Calculated properties

uncoated MgO(100) substrate, ordered monolayer of the amine C8H19N (R-NH2 → RNH2*, R = octyl), 2-molecule cell, 3.25 molecules/nm² by rev-vdW-DF2 (remark: not checked against measurements) -> ΔE_rxn per molecule (vs uncoated surface + gas, negative if favourable) -1.19 eV, grafting energy per unit area from the vapour onto the ungrafted surface (negative = favourable) -3.9 eV/nm²
H/Si(001)-(2×1) surface, reaction Si(SiH3)4(g) + H* → Si(SiH3)3* + SiH4(g) (exchange with a surface group; the two bonds swap partners) at a surface Si atom, simulation cell of area 2.36 nm² by r2SCAN+rVV10 -> Si–Si separation in the transition state (bond formed in the reaction) 2.80 Å, TS bond length of the new Si-H bond 1.72 Å, Si-Si distance at the transition state (a bond that the reaction breaks) 2.57 Å, TS bond length of the scissile Si-H bond 1.66 Å, imaginary wavenumber of the transition state (lower limit) 323 1/cm